Simulation summary

PBEsol run on Sc₄FeCo₃ intermetallic, slab model of the (100) surface, slab thickness ca. 9 Å, Miller indices {110} in the underlying cubic lattice, Ru substitution at the outermost Co positions finished: mean nearest-neighbor separation = 2.637 Å, thickness excluding van der Waals radii = 6.729 Å, nearest-neighbour separation between a substitutional atom and the host film = 2.606 Å
r2SCAN run on trigonal HgGeS(112̄0) surface (space group P3m1, No. 156), 7.1 Å thick finished: mean nearest-neighbor separation = 2.497 Å, extent of the slab's atomic coordinates along the surface normal = 5.748 Å, closest atom–atom distance = 2.288 Å
PBEsol run on AuAg₄ intermetallic, slab model of the (101̄1) surface, slab thickness ca. 10 Å, Miller indices {733} in the underlying cubic lattice, Cu substitution at the outermost Ag positions finished: mean nearest-neighbor separation = 2.726 Å, thickness excluding van der Waals radii = 8.390 Å, nearest-neighbour separation between a substitutional atom and the host film = 2.592 Å
PBEsol run on monoclinic Fe₂Pt₂Ni₅ intermetallic (space group C2/m, No. 12), (001) facet, 12.5 Å thick finished: mean nearest-neighbor separation = 2.448 Å, extent of the slab's atomic coordinates along the surface normal = 10.31 Å, closest atom–atom distance = 2.405 Å
r²SCAN+D3(BJ) run on tetragonal copper vanadium sulfide Cu₂VS₄ (space group P4̄2m, No. 111), freestanding sheet, 1-layer finished: mean nearest-neighbor separation = 2.195 Å, thickness excluding van der Waals radii = 2.495 Å, length of lattice vector a = 5.351 Å
r2SCAN run on tetragonal magnesium mercury selenide MgHg₄Se₅(100) surface (space group I4̄m2, No. 119), 6.5 Å thick finished: mean nearest-neighbor separation = 2.604 Å, extent of the slab's atomic coordinates along the surface normal = 4.804 Å, closest atom–atom distance = 2.514 Å
HSE06 run on monoclinic CsAuSe₂S(001) surface (space group C2/c, No. 15), 10.6 Å thick finished: mean nearest-neighbor separation = 2.544 Å, extent of the slab's atomic coordinates along the surface normal = 9.995 Å, closest atom–atom distance = 2.222 Å
r2SCAN run on triclinic niobium oxide NbO₂(100) surface (space group P1̄, No. 2), 8.3 Å thick finished: mean nearest-neighbor separation = 1.923 Å, extent of the slab's atomic coordinates along the surface normal = 7.223 Å, closest atom–atom distance = 1.855 Å
r2SCAN run on tetragonal TiVW intermetallic (space group P4/nmm, No. 129), (100) facet, 10.8 Å thick finished: mean nearest-neighbor separation = 2.599 Å, extent of the slab's atomic coordinates along the surface normal = 9.296 Å, closest atom–atom distance = 2.480 Å
r2SCAN run on AgAl (space group C2/m), (100) surface, 4.1 Å film finished: mean nearest-neighbor separation = 2.779 Å, extent of the slab's atomic coordinates along the surface normal = 2.157 Å, closest atom–atom distance = 2.765 Å
r2SCAN run on η-AuSn₄(010) surface (space group Ccce, No. 68), 17.6 Å thick finished: mean nearest-neighbor separation = 2.862 Å, extent of the slab's atomic coordinates along the surface normal = 14.77 Å, closest atom–atom distance = 2.812 Å
r2SCAN run on tetragonal lanthanum platinum antimonide LaPt₃Sb(100) surface (space group I4mm, No. 107), 10.4 Å thick finished: mean nearest-neighbor separation = 2.656 Å, extent of the slab's atomic coordinates along the surface normal = 9.968 Å, closest atom–atom distance = 2.523 Å
r2SCAN run on Heusler HfPd2Sn (space group Fm-3m), (110) surface, 4.6 Å film finished: mean nearest-neighbor separation = 2.711 Å, extent of the slab's atomic coordinates along the surface normal = 2.630 Å, closest atom–atom distance = 2.638 Å
r2SCAN run on TiS (space group I41md), (110) surface, 11.3 Å film finished: mean nearest-neighbor separation = 2.423 Å, extent of the slab's atomic coordinates along the surface normal = 10.57 Å, closest atom–atom distance = 2.308 Å
r2SCAN run on tetragonal hafnium zirconium carbide HfZr₄C₄(001) surface (space group I4/m, No. 87), 9.3 Å thick finished: mean nearest-neighbor separation = 2.244 Å, extent of the slab's atomic coordinates along the surface normal = 7.033 Å, closest atom–atom distance = 2.219 Å
r2SCAN run on CaCo4In6 (space group I-42m), (001) surface, 4.8 Å film finished: mean nearest-neighbor separation = 2.620 Å, extent of the slab's atomic coordinates along the surface normal = 3.857 Å, closest atom–atom distance = 2.308 Å
r2SCAN run on tetragonal Nb₆WPt intermetallic (space group I4/mmm, No. 139), (100) facet, 11.4 Å thick finished: mean nearest-neighbor separation = 2.744 Å, extent of the slab's atomic coordinates along the surface normal = 9.260 Å, closest atom–atom distance = 2.665 Å
r2SCAN run on tetragonal SrScIn intermetallic (space group P4/nmm, No. 129), (100) facet, 9.8 Å thick finished: mean nearest-neighbor separation = 3.048 Å, extent of the slab's atomic coordinates along the surface normal = 7.335 Å, closest atom–atom distance = 2.851 Å
r2SCAN run on FeGeO3 clinopyroxene (space group C2/c), (001) surface, 10.0 Å film finished: mean nearest-neighbor separation = 1.791 Å, extent of the slab's atomic coordinates along the surface normal = 9.013 Å, closest atom–atom distance = 1.710 Å
r2SCAN run on tetragonal NiAu₄Cu₅ intermetallic (space group P4/mmm, No. 123), (110) facet, 7.9 Å thick finished: mean nearest-neighbor separation = 2.568 Å, extent of the slab's atomic coordinates along the surface normal = 6.098 Å, closest atom–atom distance = 2.354 Å
PBEsol run on ScZrIn, (100) film, about 8 Å thick, with Pb for the outermost In finished: mean nearest-neighbor separation = 2.982 Å, thickness excluding van der Waals radii = 6.984 Å, nearest-neighbour separation between a substitutional atom and the host film = 3.214 Å
HSE06 run on tetragonal SrLa₂S₂F₄(100) surface (space group I4/mmm, No. 139), 8.0 Å thick finished: mean nearest-neighbor separation = 2.488 Å, extent of the slab's atomic coordinates along the surface normal = 7.925 Å, closest atom–atom distance = 2.380 Å
HSE06 run on YTlGeBr6 (space group P312), (11-20) surface, 14.4 Å film finished: mean nearest-neighbor separation = 2.731 Å, extent of the slab's atomic coordinates along the surface normal = 13.74 Å, closest atom–atom distance = 2.465 Å
HSE06 run on tetragonal rubidium uranium oxide Rb₂UO₄(100) surface (space group I4/mmm, No. 139), 10.8 Å thick finished: mean nearest-neighbor separation = 2.245 Å, extent of the slab's atomic coordinates along the surface normal = 8.802 Å, closest atom–atom distance = 1.845 Å